Calculated properties

Formula & Symmetry & Case & Theory & Remark & Result \\
\hline
InGa2AlN2P2 & Pm & - & PBEsol & - & formation energy -0.30 eV/atom \\
HgSbP & P3m1 & - & BLYP & - & electronic density of states near the Fermi level (within about 0.4 eV) 0.299 states/eV per atom \\
RhSc₆As₂ & P6̄2m & - & SevenNet-0 (machine-learned potential) & - & isotropic shear modulus μ (Hill approximation) 15.95 GPa; Young's modulus E in the Hill approximation 44.93 GPa; elastic tensor component C11 118.1 GPa; elastic tensor component C12 77.34 GPa; elastic tensor component C13 65.43 GPa; elastic tensor component C33 93.79 GPa \\
TiNb2WAl12 & Cmm2 & neutral H interstitial, 48-atom cell, from the pure elements & HSE06 & doubtful: it includes the strain energy of another functional's geometry & E_form 0.56 eV \\